Simulation summary

According to LDA, a sheet of Ge2PBr (-2.4% uniaxial strain along a shortest lattice vector) has an electron effective mass of 0.44 m_e.